Rb7Al6Si6 (space group Fmmm) by r²SCAN+rVV10 => mean specific surface energy of the Wulff polyhedron 0.15 J m⁻², area fraction of the dominant facet family in the Wulff shape 70 %, formation energy of a 5-nanometer particle -0.005 eV atom⁻¹
InAlO3 (space group P63/mmc), interstitial H by the study of a defect (r²SCAN, against HSE06's band edges) => defect formation energy (DFE) with EF at the center of the band gap, under defect-favoring growth conditions 0.67 eV
η-Hf3N2 (space group R-3m), (01-18) surface by r2SCAN => work function φ 2.8 eV
orthorhombic Ra2MgH2S2 (space group Pnma, orthorhombic) by HSE06 => calculated minimum direct band gap 3.69 eV, calculated band gap in the presence of spin-orbit coupling 3.67 eV, density 5.18 g cm⁻³, energy above the convex hull of competing phases 59 meV atom⁻¹
triclinic Cs3Co2NbN4 (space group P-1, triclinic) by r2SCAN => total magnetic moment per atom 0.0 μ_B/atom
orthorhombic SmAgS2 (space group Pnma, orthorhombic) by HSE06 with spin-orbit coupling where it matters, averaged at 300 K, over all directions (remark: without spin-orbit coupling) => avg. mh* at the HSE06 level 0.85 mₑ
triclinic Sr24MoSi7O7N (space group P1, triclinic) by r²SCAN+rVV10 => density 4.05 g cm⁻³, energy above the convex hull of competing phases 99 meV atom⁻¹, cohesive energy Ec 4.07 eV atom⁻¹
Np16Zr16C31 (space group R3m), no spin by r2SCAN => formation energy -0.3 eV atom⁻¹
monoclinic ordered In0.3Al0.7Sb (space group Cm, monoclinic) by r²SCAN+rVV10 => acceptor ionisation energy in the hydrogen-like model 46.9 meV, effective Bohr radius of a hydrogenic acceptor 12.3 angstrom, static relative permittivity εr screening a point charge 12.4
high-temperature Na2Ti3Cl8 by r²SCAN+U => density 2.46 g cm⁻³, energy above the convex hull of competing phases 4 meV atom⁻¹
monoclinic LaBiO4 (space group C2/c, monoclinic) by r2SCAN => formation energy -2.1 eV atom⁻¹
monoclinic Ba2Pt2O5 (space group P2_1/m, monoclinic) by r²SCAN+U => bulk modulus B 68 GPa
orthorhombic SrNb2O4 (space group Pmm2, orthorhombic) by r2SCAN => formation energy -2.9 eV atom⁻¹
Ta3GaB (space group Cmcm) by r2SCAN => density 13.98 g cm⁻³, energy above the convex hull of competing phases 227 meV atom⁻¹, cohesive energy Ec 6.91 eV atom⁻¹, DOS(EF) 0.75 per eV per atom
trigonal MnFeSi (space group P3m1, trigonal) by r2SCAN => density 7.22 g cm⁻³, energy above the convex hull of competing phases 135 meV atom⁻¹, cohesive energy Ec 4.40 eV atom⁻¹, DOS(EF) 0.32 per eV per atom
orthorhombic CaPdTl2 (space group Cmcm, orthorhombic) by r2SCAN => formation energy -0.5 eV atom⁻¹